Simulation summary

## Zr4C2SbAs (P-6m2), Pb substituting for As, 1 in 4
SCAN results
DOS within ~0.4 eV of E_F: 0.446 states/eV per atom

## AgYLa2 (C2/m, no. 12), V_Ag^{0}, 32-atom cell
DFT-PBEsol results
DOS within ~0.4 eV of E_F: 1.239 states/eV per atom

## AlIn5N3P3 (P3m1, no. 156)
DFT-PBEsol results
DOS within ~0.4 eV of E_F: 0.068 states/eV per atom

## Al3CuNiPdY3 (P3, no. 143), V_Y^{0}, 27-atom cell
DFT-PBEsol results
DOS within ~0.4 eV of E_F: 0.700 states/eV per atom